DFT results

Au3CuTi4 in P4mm, No. 99 was studied in r2SCAN meta-GGA, where its magnetic moment equals 0.00 μ_B/atom. Within r2SCAN+rVV10, CsHg in P-1 is found to have a G of 3 GPa and an elastic modulus (E) of 9 GPa.